Crystal, Space group, System, Method, Remark, Result
SrPbHf2O6, P4/mmm, -, rev-vdW-DF2, doubtful, hole conductivity effective mass (directional harmonic mean) 1.518 mₑ
Na3AsS4, Pmn21, -, hybrid DFT (HSE06), -, cell volume per atom 27.2 Å³/atom
Mg2SnCdSe4, C2/m, "+1.5% biaxial strain in the (010) plane, other dimensions held", B3LYP, -, calculated minimum direct energy gap 2.496 eV
TiSn2S3Se3, R3, "uniaxially strained by +2% along [11-20], zero transverse strain", rev-vdW-DF2, -, calculated electronic band gap 0.00 eV
K2S3 (potassium trisulfide), Cmc2_1, "uniaxially strained by +2.4% along [100], zero transverse strain", evGW0@r2SCAN, -, calculated electronic band gap 3.45 eV
CoNi3Al2, Pmmm, 120-degree spiral spin configuration, DFT (LDA), -, magnetization M 0.00 Bohr magnetons per atom
Lu6In2N, Fm-3m, constrained to the Sc6In2N lattice, DFT (PBEsol), -, Voigt-Reuss-Hill Poisson ratio ν_VRH 0.265; longitudinal sound velocity vl (polycrystalline) 4.153 km/s; polycrystalline transverse sound velocity 2.350 km/s; θD^el 288.4 K
double perovskite strontium copper tungstate, -, -0.75% biaxial strain parallel to (100), DFT (PBEsol), -, calculated electronic band gap 0.00 eV
NbMoSiC3, P3m1, "P3m1 configuration, 43% heteroatomic pairs", DFT (r2SCAN), doubtful: a label or description may not fit the structure that was computed, density of electronic states g(E) within roughly 0.4 eV on either side of the Fermi level 0.523 states/eV per atom; energy measured from that of the P3m1 ordering with an unlike-pair fraction of 14% 16.70 meV per atom
RuSi (ruthenium monosilicide), P2_1/c, -, SevenNet-l3i5 (machine-learned potential), -, cell volume per atom 13.3 Å³/atom
In4GaSb5, R-3m, at 3 GPa, hybrid DFT (HSE06), -, density of electronic states g(E) within roughly 0.2 eV on either side of the Fermi level 0.484 states/eV per atom
Sn9Si2C, P3m1, -, MACE-MPA-0 (machine-learned potential), -, compression modulus 46 GPa
La2Te2S, R-3m, +3% biaxial strain parallel to (0001), rev-vdW-DF2, -, cell volume per atom 35.8 Å³/atom
Zn7STe6, I-4m2, -, mBEEF, -, hole conductivity effective mass (directional harmonic mean) 0.263 mₑ
USb2 (uranium diantimonide), Pnma, -, MACE-MPA-0 (machine-learned potential), without LO-TO splitting, ω_max(Γ) 143 1/cm
α-Sr2VO4, I4/mmm, +1.5% biaxial strain parallel to (001), DFT (r2SCAN), -, εzz (z normal to the (001) plane) -1.273 %